{"formula": "InGaZnO4 (amorphous, quench rate = 270 K/ps)", "case": "O atom (neighbours Ga at 1.96 Å (which has 5 O), In at 2.08 Å (4 O), Zn at 2.24 Å (5 O), In at 2.26 Å (6 O); 3.51 Å from the defect) at an O vacancy (charge +1; the missing O was bonded to 2 In and 1 Ga; nearest metals In at 2.0 Å, In at 2.1 Å, Ga at 2.3 Å, Ga at 3.5 Å and In at 3.8 Å)", "xc": "r²SCAN", "remark": "not checked against measurements; a learned potential made the glass; this form is never the stable one in HSE06", "isotropic hyperfine interaction constant of the ¹⁷O nucleus [MHz]": -50.8, "¹⁷O hyperfine principal value (smallest in magnitude) [MHz]": -34.3, "principal value of A(¹⁷O) with the second-largest magnitude [MHz]": -34.5, "largest-magnitude principal value of the ¹⁷O hyperfine tensor [MHz]": -83.4}
{"formula": "amorphous SiO2 surface bearing 4.1 OH groups per nm²", "case": "reaction O-H* + Si2Cl6 → O-Si(SiCl3)Cl2* + HCl at a full inhibitor layer of (dimethylamino)trimethylsilane (bound by SiMe3(NMe2) + H* → SiC3H9* + C2H7N; 2.8 per nm²), less one molecule per cell,, A = 1.45 nm² per cell", "xc": "r²SCAN+rVV10", "remark": "one patch of a glass that a learned potential made; the slab has a lower form", "Bader charge of the reacting O atom at the transition state [e]": -1.57, "Bader charge of the reacting H atom at the transition state [e]": 0.59, "Bader charge of the reacting Si atom at the transition state [e]": 2.25, "Bader charge of the reacting Cl atom at the transition state [e]": -0.63}
{"formula": "bare Mo(110) surface", "case": "MoO2Cl2 adsorbed, A = 1.12 nm² per cell", "xc": "transition-state theory on optB88-vdW//r²SCAN+rVV10", "remark": "not checked against measurements; a structure isn't fully relaxed; the adsorbed molecule has a nearly broken bond", "activation energy for molecular desorption from the Arrhenius equation at 250 °C [eV]": 4.44, "150 °C rate constant for desorption as the intact molecule, as log10(k/s⁻¹)": -35.0, "250 °C rate constant for desorption as the intact molecule, as log10(k/s⁻¹)": -24.9, "350 °C rate constant for desorption as the intact molecule, as log10(k/s⁻¹)": -18.0, "450 °C rate constant for desorption as the intact molecule, as log10(k/s⁻¹)": -13.1}
{"formula": "gas-phase dissociative electron attachment e⁻ + RhMeCl2 → RhMeCl⁻ + Cl", "xc": "PBE0-D3(BJ)//ωB97X-D3(BJ)", "remark": "not checked against measurements; a ground state's spin is unsure", "0 K thermochemical threshold energy [eV]": 1.01}
{"formula": "two-atom system of uncharged F and Os in free space", "case": "state: lowest found, ratio: interaction energy / unscreened nuclear repulsion energy", "xc": "scalar-relativistic r²SCAN", "remark": "not checked against measurements; lacks spin-orbit coupling, which matters here", "Coulomb screening function at an internuclear distance of 0.8 Å": 0.0137, "Coulomb screening function at an internuclear distance of 0.9 Å": 0.00899, "Coulomb screening function at an internuclear distance of 1 Å": 0.00584, "Coulomb screening function at an internuclear distance of 1.1 Å": 0.00364, "Coulomb screening function at an internuclear distance of 1.2 Å": 0.00209, "Coulomb screening function at an internuclear distance of 1.3 Å": 0.00104}
{"formula": "amorphous In-Ga-Zn-O (In:Ga:Zn = 5:1:6)", "case": "In atom (bonded to 4 O at 2.03 to 2.10 Å), pristine structure from quench run 4", "xc": "LAK on r²SCAN geometries", "remark": "such values missed their lab check, which had only other elements; a learned potential made the glass", "C_Q(¹¹⁵In) [MHz]": 194}
{"formula": "gaseous ZnEt2(NHMe2)", "case": "name: (dimethylamine)diethylzinc", "xc": "B2GP-PLYP-D3(BJ)//ωB97X-D3(BJ)", "remark": "not checked against measurements; the ion is at best metastable", "VDE (fragmented anion, loosely held together) [eV]": 0.22}
{"formula": "4H-SiC", "sg": "P63mc", "case": "interstitial W, net spin 1 μB at charge +1 and 0 μB at charge 0", "xc": "r²SCAN", "remark": "such energies were too low in their lab check", "vertical optical emission energy, conduction band to defect, charge +1 before capture [eV]": 0.65, "E_opt (vertical), electron photoionization to the conduction band from charge 0 [eV]": 1.45, "vertical emission energy for radiative hole capture at charge state 0 [eV]": 1.16, "vertical photoionization energy for hole emission from charge state +1 [eV]": 1.96}
{"formula": "a 2-atom Bi cluster on bare α-Al2O3(0001)", "case": "lowest form found, unreacted with the surface", "xc": "HSE06+D3(BJ)//r²SCAN+rVV10", "remark": "the same calculation in r2SCAN+rVV10 missed its lab check; the flat form isn't level", "per-atom dissociation energy of the supported cluster into isolated adatoms [eV]": 1.02, "single-atom removal energy, referenced to an isolated adatom on the surface [eV]": 2.04, "Eb/n relative to isolated gas-phase atoms (positive = bound) [eV]": 2.06}
{"formula": "gas-phase reaction Hf(CH3)2Cp2 + C6H5OH → Hf(OC6H5)(CH3)2Cp + CpH", "case": "second reactant: a molecular model of a phenolic hydroxyl; surface modeled: an oxidised carbon mask, or a resist", "xc": "PW6B95-D3(BJ)//ωB97X-D3(BJ)", "remark": "not checked against measurements; part of the path wasn't followed, so the barrier may be higher", "H(TS) − H(separated reactants) at 298 K on the singlet (S = 0) surface [kJ mol⁻¹]": 80.1}
{"formula": "gas-phase ligand-exchange reaction IrF6 + Al(CH3)2Cl → IrClF5 + Al(CH3)2F", "xc": "ωB97X-D3(BJ)", "length of the reacting Ir–F bond in the first reactant [Å]": 1.83, "Mayer bond order (MBO) of the reactive Ir–F bond in the first reactant": 0.96, "Hirshfeld partial charge on the Ir atom of the first reactant [e]": 0.87, "reacting Al-Cl bond distance in reactant 2 [Å]": 2.11, "Mayer bond order of the reacting Al-Cl bond in the second reactant": 1.14, "q_Hirshfeld(Al) in reactant 2 [e]": 0.58}
{"formula": "junction of two bcc W(110) electrodes separated by O at 28.2 atoms per nm²", "case": "layers listed bottom to top, close-packed directions aligned", "xc": "r²SCAN", "remark": "an idealized interface; a lower structure may exist", "mean Bader charge of the interlayer's O atoms [e]": -1.08, "d_min(O-W) [Å]": 2.00}